Computed values

tetragonal Pt-Cu-In compound PtCu2In (I-4m2, no. 119) by GGA-PBEsol => product of resistivity and electron mean free path, averaged over directions 9.804 10⁻¹⁶ Ω m², resistivity–mean free path product in the basal plane 11.86 10⁻¹⁶ Ω m², product of resistivity and electron mean free path along the c direction 7.279 10⁻¹⁶ Ω m², VRH Poisson's ratio 0.393
rhombohedral Ba-Mg-Ag compound BaMgAg2 (R-3m, no. 166) by GGA-PBEsol => product of resistivity and electron mean free path, averaged over directions 14.80 10⁻¹⁶ Ω m², resistivity–mean free path product in the basal plane 12.66 10⁻¹⁶ Ω m², product of resistivity and electron mean free path along the c direction 22.39 10⁻¹⁶ Ω m², VRH Poisson's ratio 0.290, longitudinal wave velocity of the polycrystalline aggregate 3.234 km s⁻¹, polycrystalline transverse sound velocity 1.759 km s⁻¹
rhombohedral La-Au-Ni-Zn compound LaAuNiZn (R3m, no. 160) by GGA-PBEsol => product of resistivity and electron mean free path, averaged over directions 13.52 10⁻¹⁶ Ω m², resistivity–mean free path product in the basal plane 11.63 10⁻¹⁶ Ω m², product of resistivity and electron mean free path along the c direction 20.02 10⁻¹⁶ Ω m², VRH Poisson's ratio 0.348, longitudinal wave velocity of the polycrystalline aggregate 3.675 km s⁻¹, polycrystalline transverse sound velocity 1.773 km s⁻¹
tetragonal Mo-Ru-Al compound MoRuAl (I4mm, no. 107) by GGA-PBEsol => product of resistivity and electron mean free path, averaged over directions 11.79 10⁻¹⁶ Ω m², resistivity–mean free path product in the basal plane 11.74 10⁻¹⁶ Ω m², product of resistivity and electron mean free path along the c direction 11.91 10⁻¹⁶ Ω m², VRH Poisson's ratio 0.272, longitudinal wave velocity of the polycrystalline aggregate 6.710 km s⁻¹, polycrystalline transverse sound velocity 3.756 km s⁻¹
tetragonal Ca-Au-Pd compound Ca2AuPd (P4/mmm, no. 123) by GGA-PBEsol => product of resistivity and electron mean free path, averaged over directions 13.43 10⁻¹⁶ Ω m², resistivity–mean free path product in the basal plane 13.64 10⁻¹⁶ Ω m², product of resistivity and electron mean free path along the c direction 13.03 10⁻¹⁶ Ω m², VRH Poisson's ratio 0.307, longitudinal wave velocity of the polycrystalline aggregate 3.622 km s⁻¹, polycrystalline transverse sound velocity 1.910 km s⁻¹
tetragonal ordered Mg0.5Zn0.5Au (P4/mmm, no. 123) by GGA-PBEsol => product of resistivity and electron mean free path, averaged over directions 8.941 10⁻¹⁶ Ω m², resistivity–mean free path product in the basal plane 9.099 10⁻¹⁶ Ω m², product of resistivity and electron mean free path along the c direction 8.640 10⁻¹⁶ Ω m², VRH Poisson's ratio 0.382, longitudinal wave velocity of the polycrystalline aggregate 3.517 km s⁻¹, polycrystalline transverse sound velocity 1.537 km s⁻¹
TiAgSn (P63/mmc) by GGA-PBEsol => product of resistivity and electron mean free path, averaged over directions 23.53 10⁻¹⁶ Ω m², resistivity–mean free path product in the basal plane 45.21 10⁻¹⁶ Ω m², product of resistivity and electron mean free path along the c direction 12.01 10⁻¹⁶ Ω m², VRH Poisson's ratio 0.332, longitudinal wave velocity of the polycrystalline aggregate 4.576 km s⁻¹, polycrystalline transverse sound velocity 2.293 km s⁻¹
ScRhPtIn (I-4m2) by GGA-PBEsol => product of resistivity and electron mean free path, averaged over directions 15.37 10⁻¹⁶ Ω m², resistivity–mean free path product in the basal plane 52.76 10⁻¹⁶ Ω m², product of resistivity and electron mean free path along the c direction 6.360 10⁻¹⁶ Ω m², VRH Poisson's ratio 0.318, longitudinal wave velocity of the polycrystalline aggregate 4.749 km s⁻¹, polycrystalline transverse sound velocity 2.452 km s⁻¹
Ir2CuAl (P4mm) by GGA-PBEsol => product of resistivity and electron mean free path, averaged over directions 8.795 10⁻¹⁶ Ω m², resistivity–mean free path product in the basal plane 6.343 10⁻¹⁶ Ω m², product of resistivity and electron mean free path along the c direction 38.78 10⁻¹⁶ Ω m², VRH Poisson's ratio 0.319, longitudinal wave velocity of the polycrystalline aggregate 5.026 km s⁻¹, polycrystalline transverse sound velocity 2.593 km s⁻¹
tetragonal Ta-Ir-Al compound TaIrAl (I4mm, no. 107) by GGA-PBEsol => product of resistivity and electron mean free path, averaged over directions 11.20 10⁻¹⁶ Ω m², resistivity–mean free path product in the basal plane 11.82 10⁻¹⁶ Ω m², product of resistivity and electron mean free path along the c direction 10.13 10⁻¹⁶ Ω m², VRH Poisson's ratio 0.278, longitudinal wave velocity of the polycrystalline aggregate 5.075 km s⁻¹, polycrystalline transverse sound velocity 2.814 km s⁻¹
Nb2VAu (P4/mmm) by GGA-PBEsol => product of resistivity and electron mean free path, averaged over directions 8.848 10⁻¹⁶ Ω m², resistivity–mean free path product in the basal plane 9.389 10⁻¹⁶ Ω m², product of resistivity and electron mean free path along the c direction 7.933 10⁻¹⁶ Ω m², VRH Poisson's ratio 0.403, longitudinal wave velocity of the polycrystalline aggregate 4.719 km s⁻¹, polycrystalline transverse sound velocity 1.899 km s⁻¹
trigonal Mo-Al compound Mo2Al (P-3m1, no. 164) by GGA-PBEsol => product of resistivity and electron mean free path, averaged over directions 9.541 10⁻¹⁶ Ω m², resistivity–mean free path product in the basal plane 8.748 10⁻¹⁶ Ω m², product of resistivity and electron mean free path along the c direction 11.65 10⁻¹⁶ Ω m², VRH Poisson's ratio 0.320, longitudinal wave velocity of the polycrystalline aggregate 6.480 km s⁻¹, polycrystalline transverse sound velocity 3.336 km s⁻¹
tetragonal Ti-Pt-Au compound Ti2PtAu (P4/mmm, no. 123), on the lattice of Ti2PtPd by GGA-PBEsol => product of resistivity and electron mean free path, averaged over directions 6.154 10⁻¹⁶ Ω m², resistivity–mean free path product in the basal plane 5.935 10⁻¹⁶ Ω m², product of resistivity and electron mean free path along the c direction 6.644 10⁻¹⁶ Ω m²
rhombohedral ZrPdSi2 (zirconium palladium silicide) (R-3m, no. 166) by GGA-PBEsol => product of resistivity and electron mean free path, averaged over directions 21.74 10⁻¹⁶ Ω m², resistivity–mean free path product in the basal plane 23.19 10⁻¹⁶ Ω m², product of resistivity and electron mean free path along the c direction 19.32 10⁻¹⁶ Ω m², VRH Poisson's ratio 0.334, longitudinal wave velocity of the polycrystalline aggregate 5.881 km s⁻¹, polycrystalline transverse sound velocity 2.934 km s⁻¹
rhombohedral SrPtGe2 (strontium platinum germanide) (R-3m, no. 166) by GGA-PBEsol => product of resistivity and electron mean free path, averaged over directions 17.94 10⁻¹⁶ Ω m², resistivity–mean free path product in the basal plane 15.02 10⁻¹⁶ Ω m², product of resistivity and electron mean free path along the c direction 29.41 10⁻¹⁶ Ω m², VRH Poisson's ratio 0.346, longitudinal wave velocity of the polycrystalline aggregate 3.629 km s⁻¹, polycrystalline transverse sound velocity 1.760 km s⁻¹
ScAl2Si (I4/mmm) by GGA-PBEsol => product of resistivity and electron mean free path, averaged over directions 13.82 10⁻¹⁶ Ω m², resistivity–mean free path product in the basal plane 13.84 10⁻¹⁶ Ω m², product of resistivity and electron mean free path along the c direction 13.77 10⁻¹⁶ Ω m², VRH Poisson's ratio 0.196, longitudinal wave velocity of the polycrystalline aggregate 7.794 km s⁻¹, polycrystalline transverse sound velocity 4.792 km s⁻¹
La2BCl (R-3m) by GGA-PBEsol => product of resistivity and electron mean free path, averaged over directions 33.28 10⁻¹⁶ Ω m², resistivity–mean free path product in the basal plane 29.16 10⁻¹⁶ Ω m², product of resistivity and electron mean free path along the c direction 46.39 10⁻¹⁶ Ω m², VRH Poisson's ratio 0.276, longitudinal wave velocity of the polycrystalline aggregate 4.167 km s⁻¹, polycrystalline transverse sound velocity 2.320 km s⁻¹
C15 HfNi2 by r²SCAN (remark: doubtful: two programs disagree under PBEsol) => product of resistivity and electron mean free path, averaged over directions 15.46 10⁻¹⁶ Ω m²
rhombohedral Ba-Zn-Ni compound BaZn2Ni (R3m, no. 160) by GGA-PBEsol => product of resistivity and electron mean free path, averaged over directions 12.36 10⁻¹⁶ Ω m², resistivity–mean free path product in the basal plane 10.36 10⁻¹⁶ Ω m², product of resistivity and electron mean free path along the c direction 20.14 10⁻¹⁶ Ω m², VRH Poisson's ratio 0.354
Sr2PtZn (P4/mmm) by GGA-PBEsol => product of resistivity and electron mean free path, averaged over directions 14.03 10⁻¹⁶ Ω m², resistivity–mean free path product in the basal plane 14.02 10⁻¹⁶ Ω m², product of resistivity and electron mean free path along the c direction 14.05 10⁻¹⁶ Ω m², relative total energy (R3m phase taken as zero) 158.8 meV per atom, VRH Poisson's ratio 0.277, longitudinal wave velocity of the polycrystalline aggregate 3.173 km s⁻¹
tetragonal Zr-Au compound ZrAu3 (I4/mmm, no. 139) by GGA-PBEsol => product of resistivity and electron mean free path, averaged over directions 11.40 10⁻¹⁶ Ω m², resistivity–mean free path product in the basal plane 10.10 10⁻¹⁶ Ω m², product of resistivity and electron mean free path along the c direction 15.36 10⁻¹⁶ Ω m², VRH Poisson's ratio 0.384, longitudinal wave velocity of the polycrystalline aggregate 3.781 km s⁻¹, polycrystalline transverse sound velocity 1.640 km s⁻¹
tetragonal Au-Ag-In compound Au2AgIn (I-4m2, no. 119) by GGA-PBEsol => product of resistivity and electron mean free path, averaged over directions 10.67 10⁻¹⁶ Ω m², resistivity–mean free path product in the basal plane 9.972 10⁻¹⁶ Ω m², product of resistivity and electron mean free path along the c direction 12.40 10⁻¹⁶ Ω m², VRH Poisson's ratio 0.403, longitudinal wave velocity of the polycrystalline aggregate 3.374 km s⁻¹, polycrystalline transverse sound velocity 1.359 km s⁻¹
cubic CaZnGe (calcium zinc germanide) (F-43m, no. 216) by GGA-PBEsol => product of resistivity and electron mean free path, averaged over directions 72.64 10⁻¹⁶ Ω m², VRH Poisson's ratio 0.281, longitudinal wave velocity of the polycrystalline aggregate 4.442 km s⁻¹, polycrystalline transverse sound velocity 2.453 km s⁻¹, elastic Debye temperature θD 294.4 K
tetragonal TiZn2Ge (titanium zinc germanide) (P4/mmm, no. 123) by GGA-PBEsol => product of resistivity and electron mean free path, averaged over directions 13.51 10⁻¹⁶ Ω m², resistivity–mean free path product in the basal plane 12.69 10⁻¹⁶ Ω m², product of resistivity and electron mean free path along the c direction 15.51 10⁻¹⁶ Ω m², VRH Poisson's ratio 0.261, longitudinal wave velocity of the polycrystalline aggregate 5.375 km s⁻¹, polycrystalline transverse sound velocity 3.057 km s⁻¹